We ran r2SCAN+D3(BJ)-ATM on orthorhombic ordered In0.25Al0.75N (space group Pmm2, no. 25) and found that its volume per atom is 11.5 A^3/atom.

We ran v2-sregTM on tetragonal AgGa3As2Se2 (space group P-4m2, no. 115) and found that its theoretical bandgap is 0.33 eV.